Calculated properties

Calculations on silicon in place of carbon close to where SiO₂ meets the polar surfaces of the 4H polytype of SiC (SiO₂ on C-face 4H-SiC(0001̄), interface 2, 3.0 Å deep in the 4H-SiC, site with 4 Si neighbours) with HSE06 (remark: one site in one model; this method missed its lab check) yield a Fermi-contact term A_iso for Si-29, atom of highest spin density, q = +1 of -9.1 MHz.
Calculations on a near-interface N vacancy in SiO₂/Si₃N₄ (3.1 Å from interface 1 in a-Si₃N₄, coordinated by 3 Si) with HSE06 (remark: one site in one model; this method missed its lab check) yield a Fermi-contact term A_iso for Si-29, atom of highest spin density, q = -4 of -1099.0 MHz.
With HSE06, we obtain for a Si dangling bond (backed by three O) near the interface of SiO2 on Si(001) (model 4) (3.8 Å into the amorphous SiO2 from interface 1) (remark: one site in one model; this method missed its lab check) a Fermi-contact term A_iso for Si-29, atom of highest spin density, q = 0 of -1264.3 MHz.
Calculations on a threefold-coordinated Si with a dangling bond and three Si neighbours near the interface of SiO₂ with Si₀.₇₅Ge₀.₂₅(001) pseudomorphically strained to Si (0.8 Å from interface 2 on the Si₀.₇₅Ge₀.₂₅ side) with HSE06 (remark: one site in one model; this method missed its lab check) yield a Fermi-contact term A_iso for Si-29, atom of highest spin density, q = 0 of -278.1 MHz.